Calculated properties

Nb3Au [Pm-3n] / DFT (r2SCAN) / spin-wave exchange stiffness D 439 meV Å² / exchange stiffness A 1.7 pJ/m
CuMg14AlO16 [P4/mmm] / GW (G0W0@r²SCAN) / computed energy gap including spin-orbit interaction 3.40 eV
Mg14ZnMnO16 [Pmmm] / DFT (r2SCAN) / minimum spin-wave velocity 0.36 km s⁻¹
Nb2O2(SO4)3 [Pna21], Ni substitutional on Nb (Ni_{Nb}), 4a position (0.12, 0.62, 0.05), optimal growth conditions for forming this defect / r²SCAN with HSE06 band edges / formation energy in the +1 charge state with the Fermi level at the valence band maximum 2.75 eV / formation energy in the 0 charge state with the Fermi level at the valence band maximum 3.75 eV / formation energy in the -1 charge state with the Fermi level at the valence band maximum 5.96 eV / formation energy in the -2 charge state with the Fermi level at the valence band maximum 9.55 eV
Mg2GaPN4 [Pmn21], interstitial Ga, in the growth that favours it most / r²SCAN with HSE06 band edges / formation energy in the +3 charge state with the Fermi level at the valence band maximum -0.55 eV / formation energy in the +2 charge state with the Fermi level at the valence band maximum 2.17 eV
C24H16HgMn2N4S6Sb2 [P-1] / r²SCAN+SOC / local orbital moment on Mn with [1 −0.46 0.15] as the spin quantisation axis 0.004 μ_B / local orbital moment on Mn with [−0.79 −0.47 1] as the spin quantisation axis 0.004 μ_B
Sr3As [R-3m] / r²SCAN+rVV10 / principal EFG component V_zz at the As site 5.92 ×10²¹ V/m² / As quadrupolar asymmetry parameter η_Q 0.00 / magnitude of e²qQ/h at the As site 44.6 MHz / highest nuclear quadrupole resonance frequency of arsenic 22.3 MHz
CaMnO3 [Cmcm] / DFT (r2SCAN) / Weiss temperature θ_W -209 K